{"compound": "Ti₃Se₄", "space_group": "P6₃/m, No. 176", "system": "neutral point defect V_Se (6-fold site), Se-rich case, periodic cell with 28 atoms", "method": "PBEsol", "E_f [eV]": 3.72}
{"compound": "ordered Sn₀.₂₅Ge₀.₇₅", "space_group": "P6₃mc, No. 186", "system": "neutral point defect V_Sn, Sn-rich case, periodic cell with 32 atoms", "method": "PBE", "E_f [eV]": 2.14}
{"compound": "ordered Ge₀.₆₂₅Si₀.₃₇₅", "space_group": "P3m1, No. 156", "system": "neutral point defect Ge_Si (site 1 of 3), Ge-rich case, periodic cell with 32 atoms", "method": "SevenNet-l3i5 (machine-learned potential)", "E_f [eV]": -0.03}
{"compound": "ordered Mg₀.₂₅Cd₀.₅Zn₀.₂₅S", "space_group": "Pm, No. 6", "system": "neutral point defect Sᵢ, biaxially strained by -1.2% in (001) (hexagonal {10-10}), supercell of 32 atoms, referenced to the elemental phases", "method": "PBE+D3(BJ)", "remark": "doubtful: it includes the strain energy of another functional's geometry", "E_f [eV]": 0.85}